At the r2SCAN+U level, monoclinic Zn2MnTeO6 [C2/c, No. 15] (evaluated at temperature T = 600 K) shows a lattice thermal conductivity (a) of 3.5 W/(m K), a lattice thermal conductivity (b) of 4.5 W/(m K) and a lattice thermal conductivity (c) of 5.1 W/(m K).